DFT results

HSE06 on r2SCAN geometries gives a Zn atom (neighbours O at 1.99, 2.08, 2.14 and 2.21 Å; H at 1.72 Å; nearest metal In at 3.05 Å; 1.72 Å from the defect) at an O vacancy holding one H (charge -1; as H on metal; the missing O was bonded to 2 Ga and 1 Zn; nearest metals Ga at 1.9 Å, Zn at 2.1 Å, Ga at 2.7 Å, Ga at 3.1 Å and Zn at 3.4 Å) in amorphous InGaZnO4 (remark: such values missed their lab check; a learned potential made the glass; it may ionize in a larger cell; metals trap two of the electrons, and in HSE06 such forms are almost never as stable as charge +1) a ⁶⁷Zn NQCC (C_Q) of -14.3 MHz and a η_Q of 0.55.